Simulation summary

| Formula | Space group | Case | Functional | Remark | Lowest q = 0 optical phonon frequency ν$_{opt}$ (minus sign if imaginary) [cm-1] |
|---|---|---|---|---|---|
| rhombohedral As3 Bi1 Ga5 N1 | No. 160 | - | PET-OMat-S (machine-learned potential) | - | 27.31 |
| tetragonal Ga2 N5 Sc3 | No. 119 | - | GGA-PBEsol | - | 99.62 |
| tetragonal Nb3 S2 | No. 139 | - | vdW-DF2 | - | 66.12 |
| Co5Al3 | Cmmm | - | SevenNet-l3i5 (machine-learned potential) | - | 129.4 |
| Pt3Co3Al2 | Pmmm | - | GGA-PBEsol | - | 67.55 |
| tetragonal Hf1 O4 Ta1 | No. 113 | - | PET-OMat-S (machine-learned potential) | - | 87.80 |
| orthorhombic Ga2 Pb1 Te4 | No. 66 | - | PET-OMat-S (machine-learned potential) | - | -25.41 |
| trigonal Cs2 F6 Li1 Rh1 | No. 164 | - | PET-MAD-S 1.6 (machine-learned potential) | - | 43.46 |
| rhombohedral Al1 Cd2 O8 Sc3 | No. 166 | - | SevenNet-l3i5 (machine-learned potential) | - | 115.1 |
| tetragonal Au1 Pd9 Sn2 | No. 123 | - | HSE06 hybrid DFT | - | 60.42 |
| In2Al2P3Sb | Cm | - | GGA-PBEsol | - | 34.06 |
| FeCo2Ga3 | P4/mmm | - | PET-OMat-S (machine-learned potential) | - | 117.9 |
| tetragonal Ir4 Pd1 V5 | No. 123 | - | PET-MAD-S 1.6 (machine-learned potential) | - | 47.01 |
| Zr4Cu | C2/m | - | PET-OMAD-S (machine-learned potential) | - | 72.45 |
| orthorhombic Al1 As1 In1 Sb1 | No. 25 | - | DFT-LDA | - | 56.68 |
| monoclinic S8 Sn1 Ti2 Zr1 | No. 12 | - | PET-MAD-S 1.6 (machine-learned potential) | - | 58.50 |
| rhombohedral potassium hexafluoroaluminate | No. 148 | - | GGA-PBEsol | - | 44.78 |
| tetragonal O2 Sb1 Y2 | No. 139 | - | SevenNet-l3i5 (machine-learned potential) | - | 62.86 |
| tetragonal Ca1 Ge4 La1 Ru4 | No. 123 | - | PET-OMat-S (machine-learned potential) | - | 65.51 |
| monoclinic Hf2 Si3 Ti2 | No. 12 | - | MACE-MPA-0 (machine-learned potential) | - | 76.80 |
| hexagonal C1 S1 Sc1 Y1 | No. 186 | - | GGA-PBEsol | - | 83.12 |
| triclinic C$_{8}$H$_{6}$I$_{4}$ | No. 2 | at 6 GPa | rVV10 | - | 38.53 |
| orthorhombic Ag1 Mo1 | No. 51 | - | GGA-PBEsol | - | -107.0 |
| cubic Cr1 Cu1 Mn2 | No. 225 | - | GGA-PBEsol | doubtful | 207.0 |
| hexagonal Al2 Cu1 In1 O4 | No. 187 | -0.75% uniaxial strain along [11-20] | PET-MAD-S 1.6 (machine-learned potential) | - | 64.15 |
| cubic Pd12 Re1 | No. 204 | - | GFN1-xTB (tight binding) | - | 70.38 |
| Hg2Mg6S7Se | P3m1 | - | MACE-MPA-0 (machine-learned potential) | - | 19.03 |
| tetragonal Al4 Ni3 Ru1 | No. 123 | - | MACE-MPA-0 (machine-learned potential) | - | 129.1 |
| orthorhombic Au1 Cu1 Pd4 Sn2 | No. 47 | -4.5% biaxial strain in the (001) plane | PET-OMat-S (machine-learned potential) | - | 46.69 |
| trigonal Mn1 Nb1 Ta1 | No. 156 | - | MACE-MPA-0 (machine-learned potential) | - | 132.6 |
| Ti3Ru | Pm-3n | - | PET-MAD-S 1.6 (machine-learned potential) | - | 125.7 |
| rhombohedral Cd3 Pd4 | No. 148 | - | GGA-PBEsol | - | 56.37 |